DFT results

Task: estimate the HSE result for the tetragonal Al3FeSc4 (110) surface (P4/mmm) (6.8 Å film) (remark: doubtful: it includes the strain energy of another functional's geometry).
Answer: surface energy σ 1.74 J m⁻²

Q: What does r²SCAN give for the Ta_In defect in fluorite-type In2Pt (1 in 16)?
A: The unit-cell parameter a is 6.397 Å, the average distance from the dopant site to its 4 nearest neighbors is 2.604 Å and the change in cell volume per atom is -0.306 %.

Q: What does r²SCAN give for the S_Sb defect in orthorhombic Ag2Na4PSb (Amm2) (1 in 4)?
A: The unit-cell parameter a is 5.666 Å, the lattice constant b is 8.847 Å, the unit-cell edge length c is 7.426 Å, the average distance from the dopant site to its 2 nearest neighbors is 2.517 Å and the change in cell volume per atom is -2.648 %.

Q: What does r²SCAN give for monoclinic NiCoZr2 (P21/m)?
A: The unit-cell parameter a is 5.218 Å, the lattice constant b is 4.035 Å, the unit-cell edge length c is 6.485 Å and the conventional unit cell angle β is 107.8 deg.